{"formula": "zinc metastannate(001) surface", "sg": "C2/m", "case": "film thickness 23.0 Å", "xc": "PBE", "mean NN distance [Å]": 1.998, "height difference between the highest and lowest nuclei in the film [Å]": 22.15, "minimum interatomic distance [Å]": 1.896}
{"formula": "tetragonal zirconia", "case": "vanadium at the zirconium position, 1/8 substitution", "xc": "PBE", "energy of substitution [eV]": 3.92}
{"formula": "CoTi₅", "sg": "R3̄m", "xc": "PBE", "V/N [Å³/atom]": 16.0}
{"formula": "GaInNAs(112̄0) surface", "sg": "R3m", "case": "film thickness 3.8 Å", "xc": "LDA", "electron affinity (EA) [eV]": 3.84}
{"formula": "geikielite (magnesium titanate)", "sg": "R3̄", "case": "(0001) surface, film thickness 18.5 Å", "xc": "rigid-ion Morse (force field)", "surface formation energy [J/m²]": 1.09}
{"formula": "cubic tin dioxide", "sg": "Pa3̄", "case": "Sb(Sn), 1/8 substitution", "xc": "PBEsol", "a-axis lattice constant [Å]": 5.144, "average of the 6 shortest interatomic distances from the doping site [Å]": 2.062, "per-atom volume change ΔV/V0 [%]": 1.541}
{"formula": "ordered Mg₀.₇₅Cd₀.₂₅O", "sg": "P4̄3m", "xc": "RPBE", "Voigt–Reuss–Hill shear modulus [GPa]": 33.26, "isotropic Young's modulus in the Voigt–Reuss–Hill (VRH) scheme [GPa]": 89.54, "maximum zone-centre vibrational frequency of the computational cell [cm⁻¹]": 498.9, "mixing energy relative to CdO and MgO in the F4̄3m structure [meV/atom]": -6.535, "Hill-averaged Poisson ratio": 0.346, "longitudinal wave velocity of the polycrystalline aggregate [km s⁻¹]": 6.174}
{"formula": "C15 Cr₂Nb", "case": "Mn(Cr), 1/16 substitution", "xc": "r²SCAN", "remark": "doubtful", "density of electronic states g(E) within roughly 0.4 eV on either side of the Fermi level [states/eV per atom]": 0.980}
{"formula": "ordered Sn₀.₂₅Ge₀.₇₅O₂", "sg": "P2", "xc": "r²SCAN", "a-axis lattice constant [Å]": 4.434, "lattice parameter b [Å]": 5.432, "lattice parameter c [Å]": 4.903, "volumetric mass density [g/cc]": 6.536, "mean NN distance [Å]": 1.881, "conventional unit cell angle β [degrees]": 91.30}
{"formula": "W5Mo2", "sg": "C2/m", "case": "(110) surface, 12.9 Å film", "xc": "PBEsol", "work function φ [eV]": 4.61}
{"formula": "ZnCu₄(110) surface", "sg": "I4/m", "case": "film thickness 4.1 Å", "xc": "PBE", "mean NN distance [Å]": 2.481, "height difference between the highest and lowest nuclei in the film [Å]": 2.933, "minimum interatomic distance [Å]": 2.477}
{"formula": "TiHfCN", "sg": "R3m", "case": "neutral Hf-on-Ti antisite, 28-atom cell", "xc": "PBE", "average displacement of first-nearest-neighbor atoms away from the defect site [Å]": 0.038, "maximum atomic displacement in the host lattice [Å]": 0.042}
{"formula": "SnHfO₄", "sg": "Cmmm", "case": "neutral V(Hf), 24-atom host supercell", "xc": "PBE", "net spin magnetization integrated over the cell [μ_B]": 3.967, "largest atomic spin magnetic moment [μ_B]": 0.590}
{"formula": "InGaPAs", "sg": "P3m1", "case": "(11-20) surface, 6.2 Å film", "xc": "PBE", "electron affinity (EA) [eV]": 4.31}
{"formula": "ferroelectric lithium tantalate", "case": "neutral Li(Ta), 40-atom host supercell", "xc": "PBE", "average displacement of first-nearest-neighbor atoms away from the defect site [Å]": 0.117, "maximum atomic displacement in the host lattice [Å]": 0.280}
{"formula": "ordered Si₀.₅Sn₀.₁₂₅Ge₀.₃₇₅", "sg": "Pm3̄m", "xc": "PBEsol", "V/N [Å³/atom]": 18.6}